Within r2SCAN + Boltzmann transport with a constant relaxation time, L21 Ni2SnZr (r²SCAN geometry) (remark: this method missed its lab check on Hall coefficients for a constant mean free path) is found to have an ordinary RH (295 K, B → 0) of 1.83 ×10⁻¹⁰ m³/C. GePtSr (P2_13, cubic) (r²SCAN geometry) was studied in HSE06 + Boltzmann transport with a constant mean free path (remark: the same calculation in r2SCAN missed its lab check), where its ordinary RH (295 K, B → 0) equals 11.5 ×10⁻¹⁰ m³/C. CaHg2 (P6/mmm) (r2SCAN structure) was studied in LAK + Boltzmann transport with a constant mean free path (remark: the same calculation in r2SCAN missed its lab check), where its ordinary Hall coefficient for B ∥ a and ωcτ ≪ 1 at 295 K (RH < 0 for electrons) equals 0.566 ×10⁻¹⁰ m³/C, its ordinary Hall resistivity per unit field ρH/B at 295 K for weak B along c (negative for electron-like conduction) equals 9.24 ×10⁻¹⁰ m³/C and its ordinary Hall coefficient R0 in the weak-field limit at 295 K, averaged over directions (negative for electron-like carriers) equals 3.46 ×10⁻¹⁰ m³/C. AsF6Hg2 (C2/m, monoclinic) (relaxed using the r2SCAN functional, a the shortest axis and b the longest) was studied in r2SCAN+SOC + Boltzmann transport with a constant relaxation time (remark: the same calculation in r2SCAN missed its lab check on Hall coefficients for a constant mean free path; without dispersion, so weakly bound layers or chains may lie too far apart; so anisotropic that a polycrystal's value can lie far from the mean; numerically unsure, as it hardly conducts in one direction), where its ordinary Hall coefficient R0 in the weak-field limit at 295 K, averaged over directions (negative for electron-like carriers) equals 8.48 ×10⁻¹⁰ m³/C. Ge2InLa2 (P4/mbm, tetragonal) (r²SCAN geometry) was studied in r2SCAN + Boltzmann transport with a constant relaxation time (remark: this method missed its lab check on Hall coefficients for a constant mean free path; the mean Hall coefficient's sign depends on the scattering that is assumed; so anisotropic that a polycrystal's value can lie far from the mean), where its ordinary Hall coefficient for B ∥ a and ωcτ ≪ 1 at 295 K (RH < 0 for electrons) equals -2.90 ×10⁻¹⁰ m³/C, its ordinary Hall resistivity per unit field ρH/B at 295 K for weak B along c (negative for electron-like conduction) equals 5.12 ×10⁻¹⁰ m³/C and its ordinary Hall coefficient R0 in the weak-field limit at 295 K, averaged over directions (negative for electron-like carriers) equals -0.229 ×10⁻¹⁰ m³/C. Within r2SCAN+SOC + Boltzmann transport with a constant relaxation time, pentaniobium trisilicide (I4/mcm, tetragonal) (r²SCAN geometry) (remark: the same calculation in r2SCAN missed its lab check on Hall coefficients for a constant mean free path) is found to have an ordinary Hall coefficient for B ∥ a and ωcτ ≪ 1 at 295 K (RH < 0 for electrons) of -5.35 ×10⁻¹⁰ m³/C, an ordinary Hall resistivity per unit field ρH/B at 295 K for weak B along c (negative for electron-like conduction) of -8.34 ×10⁻¹⁰ m³/C and an ordinary Hall coefficient R0 in the weak-field limit at 295 K, averaged over directions (negative for electron-like carriers) of -6.35 ×10⁻¹⁰ m³/C. Within PBEsol + Boltzmann transport with a constant relaxation time, L12 Ag3Mg (r²SCAN geometry) (remark: the same calculation in r2SCAN missed its lab check on Hall coefficients for a constant mean free path) is found to have an ordinary RH (295 K, B → 0) of -0.406 ×10⁻¹⁰ m³/C. Al2NNb3 (P4_132, cubic) (r²SCAN geometry) was studied in PBEsol + Boltzmann transport with a constant relaxation time (remark: the same calculation in r2SCAN missed its lab check on Hall coefficients for a constant mean free path), where its ordinary RH (295 K, B → 0) equals -3.01 ×10⁻¹⁰ m³/C.